compound  space group  system  method  average volume per atom [A^3/atom]
Rh3Zn2Sb  P-3m1  -  HSE12s+SOC  14.3
ZnTeO4  P2/c, No. 13  at 8 GPa  PBEsol  10.6
NbMoRuPt  Pmmm, No. 47  -  PBEsol  15.1
GaAl3N4  C2/m  -  r2SCAN  8.5